| formula | space group | case | functional | remark | result |
|---|---|---|---|---|---|
| reaction Hf(cyclo[C(CH2)CHCHCHCH])* → Hf* + cyclo[C(CH2)CHCHCHCH]* on Hf/N-terminated HfN(100) | - | - | r2SCAN+rVV10//rev-vdW-DF2 | the same calculation in rev-vdW-DF2 missed its lab check; DFT didn't follow the whole path | reaction barrier measured from the adsorbed reactant 1.62 eV |
| reaction Ru(Me-amd)2(CO)2* → Ru(Me-amd)2(CO)* + CO* on Ru(0001) precovered with 3.8 NH per nm² | - | 1.59 nm² cell, Me-amd: N,N'-dimethylacetamidinate | rev-vdW-DF2 | - | length of the breaking Ru-C bond in the transition state 2.61 Å; transition-state imaginary-mode wavenumber with immobile slab atoms, sign dropped 230 cm^-1; net Bader charge of the adsorbate at the transition state -1.15 e; zero-point energy contribution to the forward activation barrier -0.04 eV |
| HfSiO4 | I41/amd | P on Si's site next to Y on Hf's site, charge +1, spin 1/2, about Cs symmetry, nucleus: P with 4 O at 1.53 to 1.54 Å, part of the defect, 5.28 Å from the atom with the most spin | DD-PBE0 on HSE06 geometries | the isotropic part lacks core polarization | isotropic component of the phosphorus-31 hyperfine tensor -0.03 MHz; ³¹P dipolar HFC A_dip (A∥ = A_iso + 2A_dip) 0.16 MHz |
| supported Rh_5 cluster on bare hex-La2O3(0001) | - | lowest form found, unreacted with the surface | rev-vdW-DF2 | the same calculation in r2SCAN+rVV10 missed its lab check | energy gain per atom on clustering of isolated adatoms (positive if clustering is favourable) 1.42 eV; dissociation energy for loss of one atom as an isolated adatom 2.20 eV; energy per atom relative to the bulk metal 2.02 eV; per-atom atomization energy of the supported cluster, to free atoms and the bare surface 4.09 eV; fragmentation energy, N → 3 + 2 atoms, both fragments adsorbed 3.49 eV |
| TiO2:Lu,F (rutile, 1 Lu_Ti + 1 F_O in 16 f.u.) | - | lowest arrangement found, stress-free, space group Cm, the ideal rutile cell's axes a ≤ b | GGA-PBEsol | the same calculation in PBEsol on the r2SCAN+rVV10 structure missed its lab check; the rutile cell can't hold a distortion that may lower it | ion-clamped dielectric constant in the a direction 6.73; bb component of the electronic dielectric tensor 6.73; high-frequency dielectric constant along c 8.09 |
| BAs (F-43m) with 6.25% of the As atoms replaced by S (2.3×10²¹ cm⁻³) | - | periodic array of neutral dopants, at the undoped r2SCAN lattice, no spin-orbit coupling | LAK on r2SCAN geometries | not checked against measurements | Fermi-surface band velocity as a fraction of the undoped band's, corrected for folding by the dopant superlattice 0.96; spectral weight retained by the unfolded band at E_F 90 %; S band character at E_F 9.4 %; Fermi-surface band character from the original atom on the dopant site, before substitution 3.5 % |
| gaseous SeOF4 | - | name: tetrafluorooxoselenium | binary-encounter-Bethe (BEB) theory on G0W0 levels//ωB97X-D3(BJ) | not checked against measurements | total electron-impact ionization cross section at 200 eV 8.06 Å²; total electron-impact ionization cross section at 500 eV 5.33 Å²; total electron-impact ionization cross section at 1000 eV 3.40 Å² |
| GaAlSb2 | No. 115 | W_i defect, an ordered alloy | r2SCAN+rVV10 | - | nearest-neighbour W–Ga distance, charge state +2 2.65 Å; nearest-neighbour W–Ga distance, charge state +1 2.64 Å; nearest-neighbour W–Ga distance, charge state 0 2.61 Å |
| dehydrated a-SiO2 surface carrying free OH groups (1.4 per nm²) alongside strained, exposed Si atoms | - | C atom (bonded to 3 H and C; 1.1 Å above the adsorbate-free surface's top heavy atom; one of 2 alike) of intact adsorbed SiH2(NEt2)2, coverage 0.69 per nm² | r2SCAN ΔSCF on r2SCAN+rVV10 geometries | its lab check passed, but had no case like this; one small patch, and a learned potential made the glass; the surface is metastable, as it has a lower form; at best metastable, as a reacted form is lower | C 1s binding energy (referenced to the vacuum level of the adsorbate-free surface, calibrated to one measured line) 290.69 eV |
| attack of aqueous F⁻, accompanied by NH4⁺, on SiGe (modeled by the GeH(SiH3)2-SiH3 cluster) with rupture of the Ge–Si bond | - | 3 further explicit waters, etchant at 1 mol/L, its parts already together, direct path with no adduct | ωB97M-V/C-PCM//B3LYP-D4 | this method missed its lab check; the change with temperature is unreliable; ωB97M-V's barriers for Ge and SiGe are far above those from measured etch rates | log10(k_Eyring/s⁻¹) per bond at 80 °C with 1 mol/L pre-associated etchant -14.8 |
| clean InN(0001) surface with indium adatoms in a (2×2) arrangement | - | neutral Be atom on In's site, 1.30 nm² cell | rev-vdW-DF2//r2SCAN+rVV10 | r2SCAN+rVV10 missed its lab check; its electronic state is in doubt; the polar slab has an unscreened field; the reference's carrier lies at the surface, so it depends on that one's depth | segregation energy from the fifth atomic plane to a site in the topmost plane that bears an adatom (negative means favourable) -1.09 eV; segregation energy to a threefold site of the outermost atomic layer from the fifth (negative values favor segregation) -1.07 eV; segregation energy E_seg in the third atomic layer relative to the fifth (negative if favourable) -0.23 eV |
| nickel monosilicide (NiSi) | No. 62 | Al_Si–C_Ni pair with C off-center, MnP type structure, 96-site supercell, 4.11 Å apart, on lattice sites 4.09 Å apart, sharing 1 host neighbour, C beside 4 Si and 1 Ni | RPBE on rescaled r2SCAN geometries | not checked against measurements; may include binding to the vacancy beside C; the interaction reaches far, so further shells and periodic images may matter | binding energy (positive for attraction) 0.077 eV |
| monoclinic hafnium dioxide | - | Nb_Hf–Si_Hf center, charge -1, spin 1, about C1 symmetry | DD-PBE0 on HSE06 geometries | - | total hafnium spin population 0.10 electrons; total niobium spin population 1.46 electrons; total oxygen spin population 0.42 electrons; total silicon spin population 0.02 electrons |
| CH3CHC adsorbed on Al-terminated D023-ZrAl3(110) | - | - | rev-vdW-DF2 | - | net atoms-in-molecules (AIM) charge of the adsorbate -1.68 e; ΔΦ upon adsorption (1 adsorbate per 1.47 nm²) -0.13 eV; highest harmonic vibrational frequency of the adsorbate 2984 cm^-1 |
| thermal ALD of TiSi on Si-terminated TiSi(210) (axes b < c < a) from Ti(CH3)2Cp2, then SiHCl3, then H2 | - | doses: 10 Pa for 2 s then 100 Pa for 10 s then 100 Pa for 10 s, with 5 s purges | a mean-field microkinetic model on optB88-vdW//rev-vdW-DF2 (worse than guessing on published processes) | this model missed its lab check; growth from the precursor alone may be false; the model has no sink for the precursor's carbon, so any that stays limits growth; some by-products' volatility is assumed; etching, with solid TiC favoured; that may be false, as this functional puts deposition too far uphill; etching may be this functional's error | net Si growth per cycle at 300 °C -0.70 atoms/nm²; net Ti growth per cycle at 300 °C -0.70 atoms/nm² |
| amorphous In-Zn mixed oxide with a molar In-to-Zn ratio of 2:1 | - | O atom (neighbours In at 2.21 Å (which has 5 O), In at 2.29 Å (5 O), In at 2.31 Å (5 O), In at 2.39 Å (5 O); 1.84 Å from the defect) at an O vacancy (charge +2; the missing O was bonded to 4 In and 1 Zn; nearest metals In at 2.3 Å, In at 2.3 Å, Zn at 2.4 Å, In at 2.4 Å and In at 2.5 Å) | LAK on r2SCAN geometries | such values missed their lab check; a learned potential made the glass | NQCC C_Q for ¹⁷O -1.63 MHz; asymmetry parameter of the nuclear quadrupole interaction 0.75 |
| β-Ga2O3 | C2/m | N on O's site next to Si on Ga's site, charge 0, at a 4-fold site of O and a 4-fold site of Ga, Cs symmetry, local vibrational mode: the 3rd highest of 4 | r²SCAN | its lab check passed, but had no case like this; may lie within the host's longitudinal optical band | ν_harm 831 cm^-1; ω_harm (defect ²⁸Si → ³⁰Si) 826 cm^-1; harmonic wavenumber after ¹⁴N → ¹⁵N isotopic substitution at the defect N atom 830 cm^-1 |
| solid Mn(C13H23)2 (C13H23 has SMILES C=C(C=C([CH2-])C(C)(C)C)C(C)(C)C) | - | molecular crystal, space group C2/c, 4 formula units per primitive cell | r2SCAN-D4//rev-vdW-DF2 | the same calculation in rev-vdW-DF2 missed its lab check on differences between like compounds | vibrationless sublimation energy Δ_subE at 0 K 124.8 kJ mol⁻¹; sublimation enthalpy at 298 K from the static energy with a −2RT correction 119.9 kJ mol⁻¹; D4 vdW part of the vibrationless sublimation energy 90.1 kJ mol⁻¹ |
| gas-phase dissociative electron attachment e⁻ + Ru(acac)2(cod) → Ru(acac)(cod)⁻ + acac | - | acac: acetylacetonato, cod: 1,5-cyclooctadiene | ωB97M-V//ωB97X-D3(BJ) | not checked against measurements | 0 K thermochemical threshold energy 1.92 eV |
| cubic yttrium(III) oxide | - | Fe_Y defect, charge 0, spin 5/2, on the Y site with 6 O at a mean 2.28 Å, about S6 symmetry, nucleus: Fe with 6 O at 2.12 to 2.13 Å, part of the defect and with the most spin | r2SCAN on HSE06 geometries | - | ∫(ρ↑ − ρ↓) dV over the atom's Voronoi cell 4.213 electrons |
| a-Al2O3 surface, F surface density 7.2 nm⁻² | - | ligand transfer F* + NbCl5 → Cl* + NbFCl4, which hands Cl to a top Al atom (originally bonded to 2 O and 2 F), 1.11 nm² cell | r2SCAN+rVV10 | one patch of a glass that a learned potential made; the surface is metastable, as it has a lower form | zero-point correction to the activation barrier from the adsorbed state -0.01 eV; zero-point energy correction to the transition-state energy, relative to the separated reactants 0.02 eV; ΔZPE of adsorption before reaction 0.03 eV; zero-point contribution to the reaction energy with reactants and products both at infinite separation -0.01 eV |
| the reaction Sc(acac)3* → Sc(acac)2* + acac* on Al/Sc-terminated Al3Sc(111) precovered with 2.5 CH3CH(CH2)CH3 per nm² | - | 2.03 nm² cell, acac: acetylacetonate | RPBE//rev-vdW-DF2 | the layer rearranges into a higher form than its reference, and a lower one may exist; no saddle, and the path may rise further; the reactant is unbound in this method, so this means little | proposed-path barrier height above the adsorbed initial state 1.76 eV |
| amorphous InGaZnO4 with a surface OH density of 6.9 nm⁻² | - | C atom (bonded to 3 H and C; one of 4 alike) of intact adsorbed Hf(NEtMe)4, coverage 0.43 per nm² | HSE06 ΔSCF on r2SCAN+rVV10 geometries | its lab check passed, but had no case like this; one small patch, and a learned potential made the glass; the surface is metastable, as it has a lower form; at best metastable, as a reacted form is lower | C 1s binding energy (referenced to the vacuum level of the adsorbate-free surface, calibrated to one measured line) 289.84 eV |
| anionic H2PO4⁻ cleavage of the Sn-O bond of the Sn(CH3)(OH)2-OSn(OH)2CH3 cluster (tin-oxo resist model) in water | - | 3 further explicit waters, etchant at 1 mol/L, a path on which the metal first binds the new group | ωB97M-V/C-PCM//B3LYP-D4 | this method missed its lab check; rough, as its top isn't a saddle; the metal has fewer neighbors than in many solids, so may react far more easily than its film; the metal may hold too few waters; ωB97M-V's barriers on metals are below measured ones; forms with a further bridge, which can be much lower, were left out | ΔG‡(25 °C, largest rise from reactants or any earlier minimum) 18.5 kJ mol⁻¹; common logarithm of the transition-state theory (TST) rate per bond per second in 1 molar etchant at 25 °C 9.6 |
| SiMe3(OH) adsorbed on bare monoclinic ZrO2(-111) | - | coverage 0.75 per nm², reacted: split into SiC3H9O (on Zr) and H (on O), 1 O-H bond opened | ωB97M-V//r2SCAN+rVV10 | not checked against measurements; other products may be lower | reactive adsorption energy E_ads vs. gas-phase adsorbate (more negative = stronger binding) -2.22 eV |
| F diffusion along the Σ3 (111)[1-10] symmetric tilt grain boundary in fcc Al | - | - | RPBE | the same calculation in r2SCAN missed its lab check | Q along [1-10] (formation + migration) 0.69 eV; Q along [11-2] (formation + migration) 0.69 eV; activation energy difference relative to bulk diffusion, along the easiest direction -0.02 eV; segregation-corrected activation energy difference, Q_gb + E_seg − Q_bulk (easiest direction) -0.09 eV |
| the aqueous cleavage of the Sc-O bond of ScCl2(H2O)-OSc(OH)2(H2O) (a cluster model of Sc2O3) by OH⁻ | - | 3 further explicit waters, etchant at 1 mol/L, hydrolysis | r2SCAN-D4/SMD//B3LYP-D4 | this method missed its lab check; includes the metal's uptake of water; the metal may hold too few waters; forms with a further bridge, which can be much lower, were left out | Gibbs free energy of the reactant complex relative to the separated reactants at 25 °C -126.2 kJ mol⁻¹; transition-state Gibbs energy with respect to the separated reactants (Sc–O scission, 25 °C) -82.5 kJ mol⁻¹; Gibbs free energy of the product complex relative to the separated reactants at 25 °C -95.9 kJ mol⁻¹ |
| amorphous In-Ga-Zn oxide (In:Ga:Zn = 1:4:1) | - | Ga atom (neighbours O at 1.83, 1.83, 1.86 and 1.97 Å; nearest metal Zn at 3.08 Å; 2.37 Å from the defect) at interstitial H (charge +1; as a hydroxyl; nearest metals Ga at 2.4 Å, Ga at 2.4 Å, Ga at 2.7 Å, In at 3.1 Å and Ga at 3.1 Å) | r²SCAN | not checked against measurements; a learned potential made the glass; without the cell's charged background, about 0.2 eV higher per unit of positive charge; with the core hole its sign may differ | initial-state Ga 1s core-level binding energy shift relative to the Ga average in the defect-free film 0.35 eV; ΔE_B(Ga 1s, initial state) with respect to the same site in the defect-free cell 0.43 eV |
| cyclo[C(O)CCHCHCHCH] adsorbed on Ir(100) | - | - | rev-vdW-DF2 | - | minimum bond length from adsorbed-species oxygen to surface iridium 2.05 Å; minimum bond length from adsorbed-species carbon to surface iridium 2.02 Å; intra-adsorbate O–C bond length 1.31 Å; longest carbon-carbon bond length in the adsorbate 1.50 Å |
| N2H4* → 2 NH2* on Pt(111) | - | - | RPBE//rev-vdW-DF2 | not checked against measurements | ΔE_rxn (species adsorbed separately) -0.38 eV |
| HF cleavage of Si-C in SiF3-C6H5(aq), a cluster model of a low-κ film as made or after plasma | - | 3 further explicit waters, etchant at 1 mol/L, associative path | ωB97M-V/C-PCM//B3LYP-D4 | this method missed its lab check | ΔG‡(25 °C, largest rise from reactants or any earlier minimum) 119.6 kJ mol⁻¹; common logarithm of the transition-state theory (TST) rate per bond per second in 1 molar etchant at 25 °C -8.2 |
| gaseous BCl2(NCO) | - | name: dichloro(isocyanato)borane | G0W0@ωB97X-D3(BJ)//ωB97X-D3(BJ) | - | binding energy of occupied level 7, counted from the highest, with levels of like energy grouped 15.3 eV; binding energy of occupied level 8, counted from the highest, with levels of like energy grouped 16.6 eV; binding energy of occupied level 9, counted from the highest, with levels of like energy grouped 17.0 eV; binding energy of occupied level 10, counted from the highest, with levels of like energy grouped 18.2 eV |